Task: estimate the PET-MAD-S 1.6 (machine-learned potential) result for β-Ti3Au (Pm-3n) (-2% biaxial strain in the (001) plane).
Answer: E_strained − E_unstrained 11.57 meV/atom and average in-plane normal stress (+ tensile, − compressive) -5.676 GPa

Q: What does PBEsol give for SnPbCs2I6 (P4/m) (-3% biaxial strain in the (001) plane, other dimensions held)?
A: The E_strained − E_unstrained is 11.27 meV/atom and the average in-plane normal stress (+ tensile, − compressive) is -1.391 GPa.

Q: What does CHGNet 0.3.0 (machine-learned potential) give for cubic TbH2 (-2.25% biaxial strain in the (111) plane, other dimensions held) (remark: not the ground state)?
A: The E_strained − E_unstrained is 9.710 meV/atom and the average in-plane normal stress (+ tensile, − compressive) is -6.675 GPa.

Q: What does SevenNet-l3i5 (machine-learned potential) give for RhMnGe (P-62m) (-1% uniaxial strain along [1-100])?
A: The E_strained − E_unstrained is 0.527 meV/atom and the applied uniaxial stress (σ > 0 for tension) is -1.138 GPa.